Simulation summary

compound; system; method; remark; result
bare Si(100), with buckled dimers (p(2×2)) versus amorphous Si3N4 with 4.3 NH2 and 4.3 NH per nm²; initial uptake of BCl3 with no inhibitor, 10 Pa precursor partial pressure; transition-state theory on HSE06-D3(BJ)//r2SCAN+rVV10 (no better than guessing on published processes); "r2SCAN+rVV10 missed its lab check on sticking probabilities; first steps on ideal surfaces, not a film's selectivity; one patch of a glass that a learned potential made; the slab has a lower form; this approach missed its lab check on selectivity; uptake on bare Si may be too high"; "Δlog₁₀(uptake rate) at 400 °C (bare Si minus Si₃N₄) 0.0; Δlog₁₀(uptake rate) at 500 °C (bare Si minus Si₃N₄) -0.9"
non-crystalline SiCN hydrogenated to 39 at.% H (cell formula Si₃₆N₂₂C₂₈H₅₄); reaction Si-CH3 + NH3 → Si-NH2 + CH4 of one molecule with one Si-CH3 bond, site selected as typical, Si–C distance 1.87 Å, first shell of 2 N and 2 C for the attacked Si, 3 H and 1 Si for the leaving C, Si–C–neighbor angles 110°, 111°, 113°; r2SCAN+rVV10; the glass is a bond-switching model; "zero-point contribution to the precursor-state energy (referenced to the gas-phase molecule and pristine glass) 0.12 eV; ZPE correction to the barrier measured from the separated reactants (free gas and empty glass) -0.03 eV; zero-point contribution to the reaction energy (referenced to the isolated molecule and the empty glass, by-product in the gas phase) 0.01 eV"
polar orthorhombic (Pca21) Hf0.5Zr0.5O2 with Ga on 12.5% of the cation sites and compensating vacancies on 3.12% of the O sites; (001) film at -2% biaxial strain, one quasi-random Hf14Zr14Ga4O62 cell; r2SCAN+rVV10; -; "mass density 8.083 g/cm^3; effective polar-mode frequency 303 cm⁻¹"
diamond cubic Si; antimony–chlorine complex (Sb_Si–Clᵢ), net spin moment: 1 μB for charge +1, 0 μB for charge 0, metastable defect configuration for charge 0; r²SCAN; "one charge is never the lowest (negative U); the pair isn't bound at some charges"; "generalised configuration coordinate offset ΔQ between the +1 and 0 charge states 7.05 amu^½ Å; ΔR_max between charge states +1 and 0 0.94 angstrom"